gaseous SnMe2Br, name: bromodimethyltin by ωB97M-V//ωB97X-D3(BJ) -> Sn 5p character of the orbital vacated on vertical ionization 48 %, Sn 5s character of the orbital vacated on vertical ionization 17 %, C 2p character of the orbital vacated on vertical ionization 14 %, Br 4p character of the orbital vacated on vertical ionization 12 %, H 1s character of the orbital vacated on vertical ionization 4 %, √⟨r²⟩ of the orbital emptied upon vertical ionization 2.0 Å
gaseous SnMe2(vinyl), name: dimethyl(vinyl)tin by ωB97M-V//ωB97X-D3(BJ) -> Sn 5p character of the orbital vacated on vertical ionization 58 %, C 2p character of the orbital vacated on vertical ionization 18 %, Sn 5s character of the orbital vacated on vertical ionization 14 %, H 1s character of the orbital vacated on vertical ionization 5 %, √⟨r²⟩ of the orbital emptied upon vertical ionization 2.0 Å
gaseous Sn(hmds), name: (bis(trimethylsilyl)amido)tin by ωB97M-V//ωB97X-D3(BJ) -> Sn 5p character of the orbital vacated on vertical ionization 92 %, √⟨r²⟩ of the orbital emptied upon vertical ionization 1.9 Å
gaseous Sn(OEt), name: ethoxotin by ωB97M-V//ωB97X-D3(BJ) -> Sn 5p character of the orbital vacated on vertical ionization 94 %, √⟨r²⟩ of the orbital emptied upon vertical ionization 1.9 Å
gaseous SnMe, name: methyltin by ωB97M-V//ωB97X-D3(BJ) -> Sn 5p character of the orbital vacated on vertical ionization 95 %, √⟨r²⟩ of the orbital emptied upon vertical ionization 1.9 Å
gaseous SnMe3, name: trimethyltin by ωB97M-V//ωB97X-D3(BJ) -> Sn 5p character of the orbital vacated on vertical ionization 60 %, Sn 5s character of the orbital vacated on vertical ionization 14 %, C 2p character of the orbital vacated on vertical ionization 13 %, H 1s character of the orbital vacated on vertical ionization 7 %, √⟨r²⟩ of the orbital emptied upon vertical ionization 1.9 Å
gaseous SnH(NMe2), name: (dimethylamido)hydridotin by ωB97M-V//ωB97X-D3(BJ) -> Sn 5p character of the orbital vacated on vertical ionization 48 %, Sn 5s character of the orbital vacated on vertical ionization 24 %, H 1s character of the orbital vacated on vertical ionization 20 %, √⟨r²⟩ of the orbital emptied upon vertical ionization 1.8 Å
gaseous SnH3, name: tin trihydride by ωB97M-V//ωB97X-D3(BJ) -> Sn 5p character of the orbital vacated on vertical ionization 74 %, H 1s character of the orbital vacated on vertical ionization 12 %, Sn 5s character of the orbital vacated on vertical ionization 11 %, √⟨r²⟩ of the orbital emptied upon vertical ionization 1.7 Å
gaseous SnEtCl2, name: dichloro(ethyl)tin by ωB97M-V//ωB97X-D3(BJ) -> Sn 5p character of the orbital vacated on vertical ionization 36 %, Cl 3p character of the orbital vacated on vertical ionization 20 %, Sn 5s character of the orbital vacated on vertical ionization 19 %, C 2p character of the orbital vacated on vertical ionization 17 %, √⟨r²⟩ of the orbital emptied upon vertical ionization 2.1 Å
gaseous SnHEt, name: ethylhydridotin by ωB97M-V//ωB97X-D3(BJ) -> Sn 5p character of the orbital vacated on vertical ionization 47 %, C 2p character of the orbital vacated on vertical ionization 21 %, Sn 5s character of the orbital vacated on vertical ionization 18 %, H 1s character of the orbital vacated on vertical ionization 10 %, √⟨r²⟩ of the orbital emptied upon vertical ionization 1.9 Å